formula, space group, theory, softest optical mode frequency at q = 0 (negative if unstable) [cm⁻¹]
W4Mo2C3, "Cm, no. 8", PBEsol, 104.3
SrNi2Si2, "I4/mmm, no. 139", MACE-MPA-0 (machine-learned potential), 96.56
CoPd3Ni3, "Imm2, no. 44", PBEsol, 76.79
AgCu2Al, "P4mm, no. 99", PBEsol, 119.0